{"compound": "face-centered cubic Rh", "system": "at 7.5 GPa", "method": "PBE", "DOS near E_F (about ±0.2 eV) [states/eV per atom]": 1.305, "avg. Fermi velocity v_F [10⁵ m/s]": 6.080}